Computed values

Task: estimate the vdW-DF2 result for TaGaSeCl4 (space group C2).
Answer: hole mass (harmonic mean over directions) 0.856 m_e